DFT results

a-InGaZnO₄ at a low density of 5.53 g/cm³, In atom (bonded to 5 O and 1 H; to 6 O without the defect; 2.19 Å from the defect) at an O vacancy holding two H (charge 0; as two H on metals; the missing O was bonded to 1 In and 2 Ga; nearest metals Ga at 1.6 Å, In at 2.2 Å, Ga at 2.5 Å, Zn at 2.9 Å and Ga at 3.6 Å)
functional: DFT-r2SCAN
remark: such values missed their lab check, which had only other elements; a learned potential made the glass
¹¹⁵In NQCC (C_Q): 291 MHz
η (EFG): 0.84